DFT (r2SCAN) run on tetragonal Co4Nb4Si7 (I4/mmm, no. 139), (101)-oriented surface, terminated by NbSi2 (out of NbSi3) over 2 Co and, on the other side, terminated by Si (out of NbSi3) over Si finished: mean E_surf = 2.46 J/m^2, directionally averaged mean tensile surface stress f = 2.1 N/m
DFT (r2SCAN) run on cubic InCu4Y (F-43m, no. 216), (111)-oriented surface, terminated by 3 Cu over In and, on the other side, terminated by Y over Cu finished: mean E_surf = 1.60 J/m^2, directionally averaged mean tensile surface stress f = 1.2 N/m
DFT (r2SCAN) run on triclinic MnCo3La4O12 (P-1, no. 2), (100)-oriented surface, terminated by O over O and O and, on the other side, terminated by 2 O over O finished: mean E_surf = 1.39 J/m^2, directionally averaged mean tensile surface stress f = 1.1 N/m
r2SCAN+U run on cubic MnMg6O8 (Fm-3m, no. 225), (100)-oriented surface, terminated by O over Mg4O2 and, on the other side, terminated by Mg2MnO4 over O finished: mean E_surf = 1.15 J/m^2, height of occupied surface states above the valence-band maximum (VBM) = 0.39 eV, empty surface state depth below EC = 0.71 eV, directionally averaged mean tensile surface stress f = 2.4 N/m
DFT (r2SCAN) run on RuPdAl2 (P4/mmm), (001) surface, ending in Al over Ru and, on the other side, ending in Pd over Al finished: mean E_surf = 2.02 J/m^2, directionally averaged mean tensile surface stress f = 1.0 N/m
DFT (r2SCAN) run on tetragonal Ru2LaSi2 (I4/mmm, no. 139), (001)-oriented surface, terminated by La over Si and, on the other side, terminated by Si over 2 Ru finished: mean E_surf = 1.46 J/m^2, directionally averaged mean tensile surface stress f = 0.3 N/m
DFT (r2SCAN) run on hexagonal RuZrSi (P-62m, no. 189), (0001)-oriented surface, terminated by Zr3Si over Ru3Si2 and, on the other side, terminated by Ru3Si2 over Zr3Si finished: mean E_surf = 2.66 J/m^2, directionally averaged mean tensile surface stress f = 1.7 N/m
DFT (r2SCAN) run on cubic GaMn5Se8 (F-43m, no. 216), (100)-oriented surface, terminated by Ga over Mn2Se2 and, on the other side, terminated by Mn2Se2 over 2 Se finished: mean E_surf = 0.48 J/m^2, directionally averaged mean tensile surface stress f = 1.4 N/m
r2SCAN+rVV10 run on hexagonal Bi3La5 (P63/mcm, no. 193), (0001)-oriented surface, terminated by 2 La over La3Bi3 and, on the other side, terminated by La3Bi3 over 2 La finished: mean E_surf = 0.88 J/m^2, directionally averaged mean tensile surface stress f = 1.0 N/m
DFT (r2SCAN) run on tetragonal Ga6NiCa (P4/mmm, no. 123), (001)-oriented surface, terminated by Ca over Ga and, on the other side, terminated by Ga over 2 Ga finished: mean E_surf = 1.08 J/m^2, directionally averaged mean tensile surface stress f = 1.7 N/m
r2SCAN+U run on orthorhombic MoGaMgO4 (Imma, no. 74), (001)-oriented surface, terminated by Mg2O4 over Ga and, on the other side, terminated by Ga over Mo2O4 finished: mean E_surf = 1.75 J/m^2, height of occupied surface states above the valence-band maximum (VBM) = 0.46 eV, empty surface state depth below EC = 0.66 eV, directionally averaged mean tensile surface stress f = 0.0 N/m
DFT (r2SCAN) run on tetragonal In5Mg3Ba2 (P-4m2, no. 115), (001)-oriented surface, terminated by In over 2 Mg and, on the other side, terminated by Ba over In finished: mean E_surf = 0.81 J/m^2, directionally averaged mean tensile surface stress f = -0.1 N/m